Within PBEsol, Be1 S1 Te1 Zn1 in Cm is found to have a bulk modulus of 67 GPa.
the Au5 In1 Pd6 (001) surface in Immm (6.2 Å thick layer) was studied in PBEsol, where its surface energy equals 1.53 J/m2.
A sheet of C6 Fe1 N6 Pb2 in P3̄ (thickness 1 layer) was studied in HSE06, where its electron affinity equals 0.77 eV.
Si_Bi in Al1 Bi2 O6 Sc1 in P2₁/c (1-in-8 replacement) was studied in r2SCAN, where its net spin moment of the cell equals 1 μB.
Zn_Mg (next to 3 Se and 1 Te) in Cd4 Mg2 Se5 Te1 in P3m1 (1-in-8 replacement) was studied in PBE0, where its computed widest gap near the Fermi level equals 1.779 eV and its computed gap between filled and empty levels equals 1.779 eV.
Within SG4, Zn_Mg⁰ in Cu3 Mg2 Zn1 in P6₃/mmc (36-atom host supercell, chemical potentials taken from the elemental phases) (remark: doubtful: it includes the strain energy of another functional's geometry) is found to have a formation energy of 0.40 eV.
Ag3 Ni3 Pd2 in C2 was studied in MACE-MPA-0 (machine-learned potential), where its bulk modulus equals 122 GPa.
Hf2 Nb3 Sn4 Ta1 Zr2 in C2 was studied in PET-OMat-S (machine-learned potential), where its elastic Debye temperature equals 242.2 K.
the Au1 Ca2 Pd1 (110) surface in Fm3̄m (10.0 Å thick layer) was studied in r2SCAN, where its density of states within about 0.2 eV of the Fermi level equals 0.413 states/eV per atom.
Within r2SCAN, As substituting for P (3-fold site) in WNiP in P31m (1 in 9) is found to have a substitution energy of 1.34 eV.
Within HSEsol, the Ca1 Cu2 Zn2 (100) surface in I4/mmm (4.1 Å thick layer) is found to have a work function of 3.55 eV.
Cl1 H2 K3 in P3̄m1 was studied in SevenNet-0 (machine-learned potential), where its bulk modulus equals 16 GPa.
the μ-Ta₇Ni₆ (101̄1) surface (12.5 Å thick layer) was studied in HISS, where its computed band gap equals 0.00 eV.
Bi_Te in Mo1 Nb1 Se3 Te1 in P3̄m1 (1-in-6 replacement) was studied in rVV10, where its density of states within about 0.4 eV of the Fermi level equals 0.473 states/eV per atom.
CoCu2Al in R3m was studied in r2SCAN, where its net magnetic moment equals 0.34 μB/atom.
Within vdW-DF, the Al2 Cr1 Mn1 (110) surface in P4mm (6.1 Å thick layer) is found to have a work function of 4.38 eV.